Calculated properties

Compound; Space group; Theory; Energy relative to the composition-weighted average of CdHgSeTe and CdHgSTe in their R3m forms [meV atom⁻¹]
monoclinic Hg3Cd3Se2STe3; Cm, monoclinic; r²SCAN+D4; -0.692